Computed values

ωB97X-D3(BJ) predicts that the association complex formed by IrCl₃ and SiH(CH₃)₃ in the gas phase before they exchange ligands to yield IrHCl₂ and SiCl(CH₃)₃ (multiplicity = 3) has an Ir–Cl separation for the bond that undergoes scission in the reaction of 2.22 Å, an Ir–Cl Mayer BO (bond cleaved in the reaction) of 1.00, a Si–H separation for the bond that undergoes scission in the reaction of 1.90 Å, a Si–H Mayer BO (bond cleaved in the reaction) of 0.30, a separation of the iridium and hydrogen atoms between which the reaction forms a bond of 1.62 Å and a Mayer bond order of the Ir–H bond formed in the reaction of 0.60.